Calculations on hexagonal Gd2CBr [P63/mmc] with r2SCAN+rVV10 yield a net magnetic moment of 3.69 μB per atom.

Calculations on orthorhombic CsHgBi [Cmcm] with PBE yield a net magnetic moment of 0.00 μB per atom.

Calculations on hexagonal AlVO4 [P6422] with PBE yield a net magnetic moment of 0.00 μB per atom.

Calculations on triclinic SbSe2F6 [P-1] with r2SCAN+D4 yield a net magnetic moment of 0.00 μB per atom.

Calculations on tetragonal RbFeSe2 [I-4m2] with r2SCAN yield a net magnetic moment of 0.00 μB per atom.

With r2SCAN+rVV10, we obtain for Na2ZnSnSe4 [I-4] a net magnetic moment of 0.00 μB per atom.

With r2SCAN, we obtain for B2 RuAl a net magnetic moment of 0.00 μB per atom.

With r2SCAN, we obtain for tetragonal LiCoO2 [I-42d] a net magnetic moment of 0.00 μB per atom.

Calculations on triclinic Li2CoTcO4 [P-1] with r2SCAN+U yield a net magnetic moment of 0.38 μB per atom.

With r2SCAN, we obtain for monoclinic Na2Cu2F7 [C2/c] a net magnetic moment of 0.00 μB per atom.

With HSE06, we obtain for rhombohedral Sr2LuSbO6 [R-3] a net magnetic moment of 0.00 μB per atom.

Calculations on orthorhombic Zr2TiAl3Si4 [Cmmm] with PBE yield a net magnetic moment of 0.00 μB per atom.

With r2SCAN, we obtain for orthorhombic La2PtSi2 [Cmcm] a net magnetic moment of 0.00 μB per atom.

Calculations on tetragonal La2YP2 [I4/mmm] with r2SCAN yield a net magnetic moment of 0.00 μB per atom.

With r2SCAN, we obtain for orthorhombic Ti3SnB4 [Pmmm] a net magnetic moment of 0.00 μB per atom.

Calculations on Sr4Co3IrO12 [P1] with r2SCAN+U yield a net magnetic moment of 0.00 μB per atom.

With r2SCAN, we obtain for cubic CaLaMgAg [F-43m] a net magnetic moment of 0.00 μB per atom.

With r2SCAN+U+rVV10, we obtain for Co2B2O5 [P-1] a net magnetic moment of 0.00 μB per atom.

Calculations on cubic Mn3HgB [Pm-3m] with r2SCAN yield a net magnetic moment of 2.00 μB per atom.

Calculations on orthorhombic PaO2I [Cmcm] with r2SCAN+rVV10 yield a net magnetic moment of 0.00 μB per atom.

With r2SCAN+rVV10, we obtain for orthorhombic VMnNi6 [Cmmm] a net magnetic moment of 0.49 μB per atom.

With r2SCAN+U, we obtain for cubic Ba14Mn14WO31 [F23] (remark: the magnetic order is undecided) a net magnetic moment of 0.17 μB per atom.

With r2SCAN, we obtain for tetragonal Mn2Fe2CoAl2 [I4/mmm] a net magnetic moment of 0.00 μB per atom.

With r2SCAN, we obtain for monoclinic BiCrO3 a net magnetic moment of 0.00 μB per atom. As measured, it has a saturation moment per atom of 0.01 μB (in a saturating field, approximate weak net moment of antiferromagnet, below 120 K).

Calculations on tetragonal SnBrF3 [P4/mbm] with r2SCAN+rVV10 yield a net magnetic moment of 0.00 μB per atom.

With r2SCAN, we obtain for Mn6FeGaSi2 [I4/m] a net magnetic moment of 0.42 μB per atom.

With r2SCAN, we obtain for tetragonal Mn2CoNi [P4/mmm] a net magnetic moment of 2.26 μB per atom.

With r2SCAN, we obtain for tetragonal Na2W3O10 [I4/mmm] a net magnetic moment of 0.00 μB per atom.

With r2SCAN, we obtain for tetragonal RbBaCuC4 [I4mm] a net magnetic moment of 0.00 μB per atom.

Calculations on GdTi3Te6 [R-3] with r2SCAN yield a net magnetic moment of 0.80 μB per atom.

Calculations on cubic NaOsO3 [Fd-3m] with r2SCAN yield a net magnetic moment of 0.00 μB per atom.

Calculations on Li8Mn2ON4 [I4/m] with r2SCAN+rVV10 yield a net magnetic moment of 0.00 μB per atom.